We ran r²SCAN+D4 on α-GeTe (R3m) and found that its exfoliation energy is 21.7 meV/Å².
When triclinic Ca2Bi10O17 (P1) is calculated with r²SCAN+rVV10, the exfoliation energy is 25.4 meV/Å².
When trigonal Tb2NCl2 (P-3m1) is calculated with vdW-DF3-opt2, the exfoliation energy is 15.73 meV/Å².
We ran r²SCAN+rVV10 on triclinic Co3Ta4Se12 (P-1) and found that its exfoliation energy is 21.75 meV/Å².
When 2H-VS2 (orbitals: S V) is calculated with r²SCAN+rVV10, the exfoliation energy is 21.7 meV/Å², the share of S s at the top of a free layer's filled states is 1 %, the share of S p at the top of a free layer's filled states is 23 %, the share of V s at the top of a free layer's filled states is 0.00 %, the share of V d at the top of a free layer's filled states is 74 % and the share of S s at the bottom of a free layer's empty states is 0.00 %.
When tetragonal Nb2Te (P4/nmm) is calculated with r²SCAN+D4, the exfoliation energy is 24.4 meV/Å² and the exfoliation energy without the dispersion term is 9.1 meV/Å².
We ran r²SCAN+rVV10 on trigonal Li2ReBr6 (P-31m) and found that its exfoliation energy is 12.8 meV/Å² and its exfoliation energy without the dispersion term is 1.93 meV/Å².
When rhombohedral Sb2Te2S (R-3m) is calculated with r²SCAN+rVV10, the exfoliation energy is 19.2 meV/Å², the depth of a free layer's highest filled level below the vacuum's is 5.137 eV, the net moment of a free layer is 0 μB per nm², the calculated excess of a free layer's least direct gap over its band gap is 0.20 eV and the calculated excess of a free layer's band gap over the crystal's is 0.65 eV.
When orthorhombic ZnMoTeO6 (P2_12_12) is calculated with r²SCAN+D4, the exfoliation energy is 29.16 meV/Å².
When orthorhombic Si2Se (Cmcm) is calculated with r²SCAN+D4, the exfoliation energy is 15.1 meV/Å².
We ran r²SCAN+rVV10 on orthorhombic SnS (Pnma) and found that its exfoliation energy is 31.4 meV/Å².
When orthorhombic VSe5 (Cmcm) is calculated with r²SCAN+rVV10, the exfoliation energy is 17.4 meV/Å² and the exfoliation energy without the dispersion term is 3.51 meV/Å².
We ran r²SCAN+rVV10 on Bi2In2Se5 (P-3m1) and found that its exfoliation energy is 19.2 meV/Å², its depth of a free layer's highest filled level below the vacuum's is 4.777 eV, its net moment of a free layer is 0 μB per nm², its calculated excess of a free layer's band gap over the crystal's is 0.00 eV and its step in the vacuum level across a free layer is 0.00 eV.
We ran r²SCAN+D4 on Nb3Te2 (I4/mmm) and found that its exfoliation energy is 22.42 meV/Å².
We ran r²SCAN+rVV10 on rhombohedral MnSn2Se4 (R-3m) and found that its exfoliation energy is 21.65 meV/Å².
We ran r²SCAN+rVV10 on monoclinic RbTlZrSe3 (P2_1/m) and found that its exfoliation energy is 25.5 meV/Å² and its exfoliation energy without the dispersion term is 9.6 meV/Å².
We ran r²SCAN+rVV10 on rhombohedral Mn2NbS6 (R-3) and found that its exfoliation energy is 20.7 meV/Å² and its exfoliation energy without the dispersion term is 3.65 meV/Å².
When monoclinic Sb3AsTe6 (Cm) is calculated with r²SCAN+D4, the exfoliation energy is 16.8 meV/Å².
We ran r²SCAN+rVV10 on β-V2O5 and found that its exfoliation energy is 24.4 meV/Å² and its exfoliation energy without the dispersion term is 6.23 meV/Å².
When orthorhombic InAsTe3 (Cmc2_1) is calculated with r²SCAN+rVV10, the exfoliation energy is 19.4 meV/Å².
We ran r²SCAN+D4 on 1T'-TaTe2 (C2/m) and found that its exfoliation energy is 21.95 meV/Å².
We ran r²SCAN+rVV10 on NbWS4 (Pmmn) and found that its exfoliation energy is 24.6 meV/Å² and its exfoliation energy without the dispersion term is 5.29 meV/Å².
When ScTe5 (Cmcm) is calculated with r²SCAN+rVV10, the exfoliation energy is 17.4 meV/Å² and the exfoliation energy without the dispersion term is 4.22 meV/Å².
We ran r²SCAN+rVV10 on Co2Nb4Se13 (C2/m) and found that its exfoliation energy is 21.5 meV/Å² and its exfoliation energy without the dispersion term is 4.51 meV/Å².
When orthorhombic SiSe (Cmc2_1) is calculated with r²SCAN+D4, the exfoliation energy is 14.4 meV/Å² and the exfoliation energy without the dispersion term is 4.27 meV/Å².
When trigonal Bi4As2S3 (P-3m1) is calculated with r²SCAN+D3, the exfoliation energy is 20.1 meV/Å².
When trigonal FeZrI6 (P-31c) is calculated with r²SCAN+rVV10, the exfoliation energy is 13.6 meV/Å² and the exfoliation energy without the dispersion term is 2.56 meV/Å².
When monoclinic FeTaTe3 (P2_1/m) is calculated with r²SCAN+rVV10, the exfoliation energy is 20.7 meV/Å².
When PtTe (R-3m) is calculated with r²SCAN+D4, the exfoliation energy is 37.5 meV/Å² and the exfoliation energy without the dispersion term is 18.69 meV/Å².
When trigonal Si2Te3 (P-31m) is calculated with r²SCAN+D4, the exfoliation energy is 17.4 meV/Å² and the exfoliation energy without the dispersion term is 5.67 meV/Å².
When 4Hb-TaS2 is calculated with r²SCAN+rVV10, the exfoliation energy is 24.48 meV/Å².
When orthorhombic YTe3 (Cmcm) is calculated with r²SCAN+rVV10, the exfoliation energy is 23.5 meV/Å² and the exfoliation energy without the dispersion term is 5.89 meV/Å².